Calculated properties

Compound; Space group; Case; Theory; Remark; Result
ordered Mg0.4Zn0.6Se0.2S0.8; I-4m2, no. 119; Co_Mg; r2SCAN with HSE06 band edges; further charges may be stable; "transition level ε(+/0) measured from the VBM 0.42 eV; transition level ε(+/0) measured down from the CBM 3.11 eV; transition level ε(0/-) measured from the VBM 3.04 eV; transition level ε(0/-) measured down from the CBM 0.49 eV"
CaP2O6; Cc; O vacancy, site 4a at 0.16 0.22 0.65; hybrid DFT (HSE06); further charges may be stable; "transition level ε(2+/0) measured from the VBM 2.96 eV; transition level ε(2+/0) measured down from the CBM 4.73 eV"
NdEr3S6; P21/m; Cl on S's site, site 2e at 0.48 0.25 0.11; hybrid DFT (HSE06); "further charges may be stable; 4f levels left out"; "transition level ε(+/0) measured from the VBM 1.76 eV; transition level ε(+/0) measured down from the CBM 0.04 eV"
Cu2CdGeTe3S; Cm; Sb on Ge's site; r2SCAN+rVV10 with HSE06 band edges; -; "transition level ε(+/0) measured from the VBM 0.55 eV; transition level ε(+/0) measured down from the CBM 0.21 eV"
MgZrN2; I41/amd, no. 141; N_i; hybrid DFT (HSE06); further charges may be stable; "transition level ε(3+/2+) measured from the VBM 0.13 eV; transition level ε(3+/2+) measured down from the CBM 1.47 eV; transition level ε(2+/+) measured from the VBM 0.49 eV; transition level ε(2+/+) measured down from the CBM 1.10 eV; transition level ε(+/0) measured from the VBM 0.76 eV; transition level ε(+/0) measured down from the CBM 0.84 eV"
ZrCoBi; F-43m, no. 216; C_Bi; r2SCAN with HSE06 band edges; -; "transition level ε(0/-) measured from the VBM 0.62 eV; transition level ε(0/-) measured down from the CBM 0.70 eV"
α-MgSO4; -; Li_Mg; r2SCAN with HSE06 band edges; further charges may be stable; "transition level ε(0/-) measured from the VBM 1.89 eV; transition level ε(0/-) measured down from the CBM 5.90 eV"
SrAl4O7; C2/c, no. 15; V_O, Wyckoff 4e, x = 0, y = 0.47, z = 0.25; hybrid DFT (HSE06); further charges may be stable; "transition level ε(2+/0) measured from the VBM 3.09 eV; transition level ε(2+/0) measured down from the CBM 2.46 eV"
Ba2SrWO6; C2/m, no. 12; N_O, on the 8j site with fractional coordinates 0.04, 0.27, 0.32; r2SCAN with HSE06 band edges; -; "transition level ε(3+/2+) measured from the VBM 0.72 eV; transition level ε(3+/2+) measured down from the CBM 3.58 eV; transition level ε(2+/+) measured from the VBM 1.81 eV; transition level ε(2+/+) measured down from the CBM 2.49 eV; transition level ε(+/-) measured from the VBM 2.02 eV; transition level ε(+/-) measured down from the CBM 2.28 eV"
Zn3Mo2O9; P21/m; interstitial O; r2SCAN with HSE06 band edges; -; "transition level ε(0/-) measured from the VBM 2.08 eV; transition level ε(0/-) measured down from the CBM 2.42 eV; transition level ε(-/2-) measured from the VBM 2.25 eV; transition level ε(-/2-) measured down from the CBM 2.24 eV"
wurtzite AlN; -; nearest-neighbor Ti_Al–S_N pair; hybrid DFT (HSE06); -; "transition level ε(2+/+) measured from the VBM 2.57 eV; transition level ε(2+/+) measured down from the CBM 3.03 eV; transition level ε(+/0) measured from the VBM 4.01 eV; transition level ε(+/0) measured down from the CBM 1.58 eV"
K2Zr(BO3)2; R-3m, no. 166; K_Zr; DD-RSH-CAM; -; "transition level ε(2-/3-) measured from the VBM 3.25 eV; transition level ε(2-/3-) measured down from the CBM 4.35 eV"